Computed values

Compound  Symmetry  System  Method  Relaxation volume (108-site supercell) [Å³]
Zr3Al  Pm-3m  Zr on Al's site paired with interstitial Al, lowest such form found  DFT (r2SCAN)  35.9